First-principles data

optB88-vdW//rev-vdW-DF2 predicts that CHNH$_{2}$* → CNH$_{2}$* + H* on Si/Ti-terminated Ti$_{5}$Si$_{3}$(0001) (remark: not checked against measurements; the program warned about an electronic state) has a ΔE$_{r}$ (each adsorbed species calculated separately) of -0.91 eV.
PBEsol ΔSCF on r2SCAN geometries gives the B-O pair (B$_\text{Si}$–O$_\text{N}$) in sinoite (Si$_{2}$N$_{2}$O) (charge 0, atom: Si with 2 O at 1.62 to 1.64 Å and 2 N at 1.72 Å, 1.6 Å from the defect) (remark: such values missed their lab check; the frozen core may make Si's shifts 10 to 20% too large) a Si 2p XPS chemical shift relative to the defect-free host of 0.32 eV.
PBE0-D3(BJ)//ωB97X-D3(BJ) predicts that the reaction MoH(CO)2(g) + e⁻ → Mo(CO)2(g) + H⁻(g) (remark: not checked against measurements; a ground state's spin is unsure) has a thermodynamic energy threshold E$_{thr}$ at 0 K of 2.12 eV.
RPBE//rev-vdW-DF2 predicts that the reaction Rh(CH2CHCH2)(CO)2(g) → Rh(s) + 11/4 C(s) + CO2(g) + 5/4 CH4(g) (remark: this method missed its lab check, putting depositions too far uphill) has an E$_{elec}$(products) − E$_{elec}$(reactants) of -2.18 eV, a reaction Gibbs energy at 200 °C with all gaseous species at partial pressures of 1 bar of -2.58 eV, a reaction Gibbs energy at 300 °C with all gaseous species at partial pressures of 1 bar of -2.67 eV and a reaction Gibbs energy at 400 °C with all gaseous species at partial pressures of 1 bar of -2.74 eV.
r2SCAN+rVV10 predicts that CO/Si$_{0.5}$Ge$_{0.5}$(100)-p(2×2), bare surface, buckled dimers (coverage 0.82 per nm², intact) (remark: one random arrangement of the alloy) has an adsorbate net charge from Bader analysis of -0.46 e and a vacuum level shift upon adsorption of -0.07 eV.
ωB97M-V/SMD//B3LYP-D4 gives the aqueous cleavage of the Si-N bond of Si(NH2)2F-NHSiH3 (a cluster model of silicon nitride) by NH2OH (by its O) (3 further explicit waters, etchant at 1 mol/L, associative path) (remark: this method missed its lab check; in ωB97M-V/SMD it lies below a neighboring minimum, so is no barrier from that side) a Gibbs free energy change at 25 °C from the isolated reactants to the third transition state (transfer of hydrogen) of 29.6 kJ mol⁻¹, a Gibbs free energy of the fourth transition state (H transfer) relative to the separated reactants at 25 °C of 6.1 kJ mol⁻¹, a Gibbs energy of the sixth transition state relative to the separated reactants (H transfer, 25 °C) of 12.1 kJ/mol and a Gibbs energy of the seventh transition state relative to the separated reactants (H transfer, 25 °C) of 14.3 kJ/mol.
PBEsol ΔSCF on HSE06 geometries predicts that a Si atom (bonded to 4 O at 1.58 to 1.66 Å; 4.4 Å from the defect's centre; 2.4 Å into the amorphous SiO2 from the interface at the N face (000-1) of GaN) at interstitial H (charge -1; 4.0 Å into the amorphous SiO2 from the interface at the N face (000-1) of GaN) in a stack of SiO$_{2}$ on polar GaN surfaces (remark: atoms' shifts narrowly missed their lab check; one small model of the interface; atoms move off their sites; the frozen core made Si's shifts 12% too large in test molecules; not converged with the cell's size) has a Si 2p BE shift vs. the same atom without the defect of -0.39 eV and a Si 2p binding-energy shift excluding final-state screening, vs. the same atom with no defect of -0.41 eV.
HSE06 predicts that t-HfO$_{2}$ (space group P42/nmc) co-doped with 6.25% Gd and 3.12% Si on cation sites plus 1.56% compensating V_O per O site (stress-free, one quasi-random Hf29Gd2SiO63 cell) (remark: not checked against measurements; the tetragonal cell is distorted, and is tetragonal only on average; 4f levels left out) has a calculated bandgap (counting any defect levels) of 5.98 eV.
rev-vdW-DF2//r2SCAN+rVV10 gives bis(ethylcyclopentadienyl)ruthenium adsorbed on a full inhibitor layer of trimethoxy(propyl)silane (bound by Si(nPr)(OMe)3 → SiC6H15O3* + ½ H2; 1.9 per nm²), less one molecule per cell, on bare Ru(0001) slab (1.57 nm² cell) (remark: not checked against measurements) a molecular ΔE$_{ads}$ (negative for binding) of -0.83 eV.
HISS predicts that N_O in amorphous In-Ga-Zn-O (In:Ga:Zn = 5:1:6) (at an O site originally bonded to Zn at 2.02 Å, Zn at 2.03 Å, In at 2.17 Å, In at 2.19 Å) (remark: a learned potential made the glass; not checked against measurements, and a related check on crystals missed; one site in one model) has a (+/-) thermodynamic transition level below the conduction band edge of 0.76 eV and a (+/-) thermodynamic transition level above the valence band edge of 2.25 eV.
r2SCAN predicts that the γ-line for a rigid shift of 1/2[10-1] on the (111) plane of TiAl (space group P4/mmm) has a magnitude of the slip vector of 2.843 Å.
r2SCAN with semicore states predicts that an O atom (bonded to 1 In and 3 Zn at 1.93 to 2.10 Å) in amorphous InGaZnO4 of low density (5.53 g/cm³) (defect-free, quenched sample 3) (remark: such values missed their lab check; a learned potential made the glass) has a ¹⁷O quadrupolar coupling constant C_Q of 1.91 MHz.
HSE06-D3(BJ)//r2SCAN+rVV10 gives MoCl5 adsorbed on a full inhibitor layer of acetic acid (bound by AcOH + OH* → C2H3O2* + H2O; 6.7 per nm²), less one molecule per cell, on amorphous HfO$_{2}$ with 6.7×10¹⁴ OH/cm² (1.19 nm² cell) (remark: not checked against measurements; includes a rearrangement of the surface; one patch of a glass that a learned potential made) a molecular ΔE$_{ads}$ (negative for binding) of -1.51 eV.
B2GP-PLYP-D3(BJ)//ωB97X-D3(BJ) gives gaseous TaOCl (name: chlorooxotantalum) (remark: a ground state's spin is unsure; lacks the spin-orbit correction) a relative electronic energy of the triplet (singlet = 0) of 0.03 eV.
PBEsol gives O-deficient, Fe-doped monoclinic HfO$_{2}$ (P21/c), 6.25% of cation sites holding Fe and 1.56% of O sites empty for charge neutrality (stress-free, one quasi-random Hf30Fe2O63 cell) (remark: not checked against measurements) a min(a$_{pc}$, b$_{pc}$, c$_{pc}$) of 5.097 Å, an intermediate pseudocubic lattice constant of 5.154 Å and a length of the longest pseudocubic cell edge of 5.272 Å.
ωB97X-D3(BJ) gives gaseous RuO3⁺ (doublet, cation of: ruthenium trioxide) a zero-point energy correction of 0.250 eV.
r2SCAN+rVV10 predicts that TiCl4 adsorbed on O-terminated TiN(111) with 1 ML O on the sites of the next N layer and H on 1/3 of the O atoms (0.93 nm² cell) has a Δμ per cell on adsorption (positive for positive end outward) of -1.09 e Å, a work-function shift on adsorption of 2.11 eV, a ZPE correction to the adsorption energy of -0.02 eV and an entropy change upon adsorption within the harmonic approximation, T = 250 °C, p = 1 bar of -186 J/(mol K).
TASK on r2SCAN geometries gives the 4H polytype of SiC (P6₃mc) with tin substituted for 2.78% of its carbon atoms (1.3×10²¹ dopants per cm³) (periodic array of neutral dopants, site beside 4 Si (hexagonal), at the undoped r2SCAN lattice, site symmetry 3m, no spin-orbit coupling) (remark: not checked against measurements; another form is close in energy, and other methods may prefer it; the valence band edge is ill-defined) a calculated mean energy of the second-lowest impurity band in the gap (above the valence band edge) of 0.76 eV, a calculated bottom of the second-lowest impurity band in the gap (above the valence band edge) of 0.54 eV, a calculated top of the second-lowest impurity band in the gap (above the valence band edge) of 1.47 eV, a filling of the second-lowest impurity band in the gap of 100 %, a share on Sn of the second-lowest impurity band in the gap of 33 % and a share on Sn's neighbors of the second-lowest impurity band in the gap of 20 %.
r2SCAN+rVV10 gives an In atom (in C2H6In; bonded to 2 C, and to 4 Mo of the surface) of the adsorbed product of the step InMe3 → InMe2* + Me* on Mo(110) (clean surface) (coverage 0.89 per nm²) (remark: the product may have lower forms) a shortest In–C bond of 2.16 Å, a largest bonded In–C distance of 2.58 Å, a d$_{min}$(In_ads–Mo_surf) of 2.72 Å, a d$_{max}$(In–Mo) to the surface of 3.15 Å and a height above the topmost non-hydrogen atom of the adsorbate-free surface of 2.3 Å.
ωB97X-D3(BJ) gives the gas-phase silylation SiH2Cl2 + SiH2Cl2 → SiH2ClSiHCl2 + HCl a Si-Si distance (new bond in the first product) of 2.32 Å, a Si-Si Mayer bond order (new bond in the first product) of 0.91, a Hirshfeld charge q(Si) at the first product's reaction site of 0.25 e, a newly formed H–Cl bond distance in product 2 of 1.28 Å and a H–Cl Mayer bond order in the second product (new bond) of 0.99.
DD-r2SCAN gives the Mn-vacancy pair (Mn$_\text{Ga}$–V$_\text{Ga}$) in GaN (net spin 3 μB at charge -2 and 4 μB at charge -3) a (2-/3-) thermodynamic transition level above the valence band edge of 2.45 eV and a (2-/3-) thermodynamic transition level below the conduction band edge of 1.24 eV.
r2SCAN-D4/SMD//B3LYP-D4 predicts that neutral Si–Ge bond hydrolysis in SiH$_{2}$(GeH$_{3}$)–GeH$_{3}$ (SiGe cluster model) in water (3 further explicit waters, in pure water, an alternative to the lowest path found, direct path with no adduct) (remark: this method missed its lab check; rough, as a constrained structure stands in for a saddle; ωB97M-V's barriers for Ge and SiGe are far above those from measured etch rates) has a ΔG‡(25 °C, largest rise from reactants or any earlier minimum) of 117.0 kJ mol⁻¹.
r2SCAN + T-matrix and Boltzmann transport predicts that an interstitial Fe atom (Fe$_\text{i}$) in cubic diamond (C) (charge -1, 1 unpaired electron, no free-carrier scattering, 1e20 defects/cm³) (remark: this method missed its lab check on dopants that give free carriers; leaves out scattering by the defect's spin or reorientation; rough, as its spin state depends on the k-points) has a mean phonon-defect scattering rate τ⁻¹ at a frequency of 4 THz of 750 ns⁻¹, a mean phonon-defect scattering rate τ⁻¹ at a frequency of 6 THz of 52 ns⁻¹, a mean phonon-defect scattering rate τ⁻¹ at a frequency of 8 THz of 140 ns⁻¹, a mean phonon-defect scattering rate τ⁻¹ at a frequency of 12 THz of 350 ns⁻¹, a mean phonon-defect scattering rate τ⁻¹ at a frequency of 16 THz of 250 ns⁻¹ and a mean phonon-defect scattering rate τ⁻¹ at a frequency of 24 THz of 210 ns⁻¹.
rev-vdW-DF2 predicts that the surface reaction CH$_{3}$N(C)CH$_{2}$CO_ads → CH$_{3}$N(C)CH$_{2}$_ads + CO_ads over Ni(111) (remark: not checked against measurements) has a ΔE$_{r}$ (each adsorbed species calculated separately) of -0.40 eV.